## hexagonal CuGa$_{2}$Hf$_{6}$ (space group P$\bar{6}$2m, no. 189)
PET-OMat-S (machine-learned potential) results
Hill shear modulus: 37.95 GPa
Young's modulus E in the Hill approximation: 102.8 GPa
C11: 179.3 GPa
C12: 63.80 GPa
C13: 112.6 GPa
C33: 122.3 GPa

## tetragonal Hf$_{3}$Y$_{4}$ (space group I4/mmm, no. 139), under biaxial strain of +1% in the (001) plane
HSE06 hybrid DFT results
remark: doubtful: the average over energy may be far from the value at the Fermi level itself, and can even change the other way
density of states N(E) averaged over approximately E$_{F}$ ± 0.2 eV: 1.041 states/eV per atom

## monoclinic ordered Cs$_{0.5}$Rb$_{0.5}$O (space group C2/c, no. 15)
DFT (PBEsol) results
cell volume per atom: 24 Å³ per atom

## orthorhombic Al$_{5}$Pd$_{3}$Ru$_{3}$Sn (space group Cmm2, no. 35), under biaxial strain of -0.5% in the (001) plane
DFT (PBEsol) results
density of states N(E) averaged over approximately E$_{F}$ ± 0.4 eV: 0.261 states/eV per atom
elastic strain energy: 0.735 meV per atom
avg. in-plane stress (+ = tension): -1.623 GPa

## hexagonal GaLaSn (space group P6/mmm, no. 191)
SevenNet-0 (machine-learned potential) results
cell volume per atom: 27 Å³ per atom

## tetragonal InPbPt (space group P4/nmm, no. 129)
DFT (PBEsol) results
E$_{f}$: -0.3 eV per atom

## layered LiCrO2 (space group R-3m), no spin
r2SCAN meta-GGA results
remark: doubtful: it includes the strain energy of another functional's geometry
energy difference ΔE relative to the ferromagnetically initialised solution: 1793 meV per Cr atom

## tetragonal As$_{4}$GaIn$_{5}$P$_{2}$ (space group P4mm, no. 99), 4.5 GPa
r2SCAN meta-GGA results
cell length a: 3.882 Å
c-axis length: 16.40 Å
density ρ: 6.756 g cm⁻³
average nearest-neighbour interatomic distance: 2.665 Å
shortest P–neighbor distance in the first coordination shell: 2.635 Å
longest P–neighbour distance in the first coordination sphere: 2.745 Å

## tetragonal Mn$_{2}$P$_{2}$Y (space group I4/mmm, no. 139)
r2SCAN meta-GGA results
remark: doubtful: it relaxed to a cell whose proportions differ from the given one's by over 8%
density of states N(E) averaged over approximately E$_{F}$ ± 0.2 eV: 0.528 states/eV per atom
spin polarization near E$_{F}$: 38.77 %
highest spin moment of any atom: 2.477 μ_B

## rhombohedral Hg$_{2}$Se$_{5}$SnZn$_{2}$ (space group R3m, no. 160)
r2SCAN+rVV10 results
E$_{f}$: -0.4 eV per atom

## Sc4InSeS2 (space group P2/m)
SevenNet-l3i5 (machine-learned potential) results
lowest q = 0 optical phonon frequency ν$_{opt}$ (minus sign if imaginary): 72.94 cm⁻¹

## tetragonal Bi$_{2}$Hf$_{2}$PdRu (space group I$\bar{4}$2d, no. 122)
PET-MAD-S 1.6 (machine-learned potential) results
remark: without LO-TO splitting
highest phonon wavenumber at q = 0 (without LO–TO splitting): 196 cm⁻¹

## cubic Ca$_{2}$HgSn (space group Fm$\bar{3}$m, no. 225)
HSE06 hybrid DFT results
E$_{onset}$ (α = 10 μm⁻¹): 0.422 eV
reflectivity R(λ = 589 nm): 66.88 %
optical constant n at 589 nm: 1.929
extinction coefficient at 589 nm: 3.837
optical constant n at 193 nm: 0.718
extinction coefficient at 193 nm: 1.641

## NbRuSi (space group Pnma)
BEEF-vdW results
cell volume per atom: 15 Å³ per atom

## inverse Heusler CoFe$_{2}$Si (space group F$\bar{4}$3m, no. 216)
DFT-LDA results
density of states N(E) averaged over approximately E$_{F}$ ± 0.2 eV: 0.526 states/eV per atom
average Fermi velocity: 3.377 10⁵ m/s
spin polarization near E$_{F}$: 14.77 %
highest spin moment of any atom: 2.480 μ_B
magnetocrystalline anisotropy energy (MAE, easy axis positive): 0.000 meV per atom
magnetocrystalline anisotropy energy density (positive for an easy axis): 0.000 MJ/m³

## trigonal GaIn$_{4}$N$_{6}$Y (space group P3, no. 143)
LAK results
cell volume per atom: 16 Å³ per atom

## monoclinic In$_{7}$Pt$_{4}$Rh$_{2}$Sn (space group Pm, no. 6)
r2SCAN meta-GGA results
density of states N(E) averaged over approximately E$_{F}$ ± 0.4 eV: 0.465 states/eV per atom

## ScAg2O4 (space group I41/a), on the lattice of ScCu2O4
DFT-LDA results
remark: doubtful: a missing or small moment may come from starting with too little spin, or none
density of states N(E) averaged over approximately E$_{F}$ ± 0.4 eV: 0.454 states/eV per atom

## tetragonal ordered Cd$_{0.5}$Hg$_{0.5}$Se (space group P4/mmm, no. 123), same cell size and shape as CdHgS$_{2}$
LDA (VWN) results
computed E$_{g}$: 0.0 eV

## cubic Ge$_{3}$U (space group Pm$\bar{3}$m, no. 221)
MACE-MPA-0 (machine-learned potential) results
bulk modulus B$_{0}$: 119 GPa

## rhombohedral AgF$_{6}$Ru (space group R$\bar{3}$, no. 148), under uniaxial strain of -2.4% in the [0001] direction
HSE06 hybrid DFT results
remark: doubtful: the cell may not be fully relaxed
elastic strain energy: -0.127 meV per atom

## orthorhombic Al$_{2}$O$_{5}$Sr$_{2}$ (space group Immm, no. 71)
HSE06 hybrid DFT results
computed E$_{g}$: 3.8 eV

## InAlS2 (space group Ima2)
DFT-LDA results
remark: doubtful: it includes the strain energy of another functional's geometry
E$_{f}$: -0.9 eV per atom

## monoclinic Ag$_{3}$F$_{7}$Hf (space group Cm, no. 8), under uniaxial strain of -2.4% in the [100] direction
DFT (PBEsol) results
cell volume per atom: 14 Å³ per atom

## cubic iron(III) fluoride (space group Pm$\bar{3}$m, no. 221), FM configuration
DFT-LDA results
net magnetic moment μ: 1.0 μB/atom

## Co8Ge (space group I4/mmm)
OFR2 results
density of states N(E) averaged over approximately E$_{F}$ ± 0.2 eV: 1.037 states/eV per atom
spin polarization near E$_{F}$: -64.22 %
highest spin moment of any atom: 1.619 μ_B

## orthorhombic Cl$_{6}$NO$_{2}$V (space group Cmmm, no. 65)
DD-r2SCANH results
computed E$_{g}$ (direct): 2.064 eV

## monoclinic AlPt$_{6}$Y$_{2}$ (space group C2/m, no. 12), under biaxial strain of +1.5% in the (001) plane
MVS results
computed E$_{g}$: 0.0 eV

## tetragonal InNb$_{2}$Rh$_{2}$ (space group I4/mmm, no. 139)
r2SCAN meta-GGA results
E$_{f}$: -0.4 eV per atom

## orthorhombic-I zirconia, under biaxial strain of +1.6% in the (001) plane
r2SCAN meta-GGA results
longest O–neighbour distance in the first coordination sphere: 2.247 Å
lattice strain Δd/d$_{0}$ of the (001) planes: -1.084 %

## hexagonal Ni$_{5}$Sc (space group P6/mmm, no. 191)
vdW-DF-C09 results
remark: doubtful: it includes the strain energy of another functional's geometry
E$_{f}$: -0.3 eV per atom

## monoclinic F$_{4}$GeMn (space group C2/c, no. 15)
DFT (PBEsol) results
remark: without LO-TO splitting
highest phonon wavenumber at q = 0 (without LO–TO splitting): 403 cm⁻¹